Simulation summary

DFT-r2SCAN predicts that Mo bicrystal (bcc) with O interstitial at its asymmetric Σ27 (1 -4 1)/(-11 -4 5) boundary, 35.4° (MLIP stability rank 74/87 (rank 1 most stable), solute coverage 0.79 atoms/nm²) has a shortest O-Mo contact of 1.97 angstrom, a Q_Bader of solute O of -1.28 e and a Voronoi volume of the O solute of 9.9 Å3.